1. 4H-carborundum (P6_3mc), B-Mg pair (B_C–Mg_Si), 4H polytype, charge -2, spin 1/2, on the quasi-cubic site of C and the quasi-cubic site of Si, about C3v symmetry, nucleus: Si with 4 C at 1.82 to 1.91 Å, 4.95 Å from the atom with the most spin, mean of 3 alike: HSE06 (remark: the isotropic part lacks core polarization) isotropic ²⁹Si hyperfine parameter A_iso -2.75 MHz, ²⁹Si anisotropic hyperfine parameter b (with A∥ = a + 2b) -0.73 MHz